Calculated properties

compound, symmetry, case, theory, remark, surface energy [J/m²]
GaAlPAs, P3m1, "(11-20) surface, 9.8 Å film", PBEsol, -, 0.73
Na2Zn, I4/mcm, "(101) surface, 9.0 Å film", r2SCAN, doubtful: it includes the strain energy of another functional's geometry, 0.29